tetragonal Mn2O5Si (I41/a); r2SCAN+U; formation energy per atom: -2.4 eV per atom
CoNiPd2Cu (I4mm), j: 0.4, double counting: fixed, bands: r2scan, kelvin: 600; r2SCAN+DMFT at 600 K with J = 0.4 eV and a fixed double counting, paramagnetic; DMFT bandgap Eg in the PM phase: 0.0 eV; largest long-time local moment (z component, paramagnetic DMFT): 0.78 Bohr magnetons; highest DMFT-calculated instantaneous local moment along the quantization axis: 1.51 Bohr magnetons
monoclinic O7W2Zr (P21); r2SCAN+rVV10; average volume per atom: 12 Å³ per atom
Co2NiAs (Cmcm), double counting: fixed, bands: r2scan, kelvin: 600; r2SCAN+DMFT at 600 K with a fixed double counting; magnetic-ion share of the DMFT DOS at the gap edge where that share is smaller (0 if gapless or if a wide band sets the gap): 0.00 %